First-principles data

r²SCAN on r²SCAN+rVV10 geometries gives a surface Ir atom (bonded to 9 Ir, and to C of the adsorbate; 0.1 Å above the adsorbate-free surface's top heavy atom) beside intact adsorbed Ru(EtCp)2 on pristine Ir(111) (0.98 nm⁻² coverage) (remark: partly dissociated, with a bond stretched by over 18%; at best metastable, as a reacted form is lower) an atoms-in-molecules (AIM) charge on Ir in the ground state of 0.07 e and a Bader atomic charge q(Ir) in the core-hole final state, hole charge counted of -0.10 e.
r²SCAN+rVV10 gives one Ir atom on free-standing monolayer h-BN with a single B vacancy (where it lands) a net atomic charge of Ir from Bader analysis of 0.92 e, a m_Hirshfeld(Ir) of 0.00 Bohr magnetons, a total magnetic moment of 0 Bohr magnetons and a distance of closest approach between Ir and N atoms of 1.90 Å.